[HSE06] 4H-carborundum, oxygen–oxygen defect pair (O_{i}–O_{i}), 4H polytype, charge +1, spin 1/2, about Cs symmetry, nucleus: C with 1 O at 1.39 Å and 2 Si at 1.81 Å, with the most spin (remark: this charge is never the stable one): isotropic ¹³C hyperfine coupling constant = 106 MHz, anisotropic ¹³C HFC A_aniso (A∥ = A_iso + 2A_aniso) = 74.8 MHz, spin density integrated over the atom's Voronoi cell = 0.711 electrons, site-projected net spin of s character (PAW sphere) = 0.028 electrons, N_p↑ − N_p↓ in the atom's PAW sphere = 0.400 electrons